DFT results

SrZrN2 (strontium zirconium nitride) in R-3m, No. 166
functional: G0W0 with spin-orbit coupling
calculated band gap: 1.13 eV